[HISS] GdLuO3 (Pnma), (001) surface, 11.2 Å film: net magnetization = 1.40 μB per atom
[r²SCAN] trigonal Al4P3As (#156), (11-20) surface plane, 3.9 Å film: electron affinity χ = 3.62 eV
[r²SCAN] SnGe2SiTe4S4 (P2): electron effective mass m* = 0.44 mₑ
[HSE] tetragonal MoAl2O6 (#136), (100) surface plane, 9.0 Å film: calculated bandgap = 1.97 eV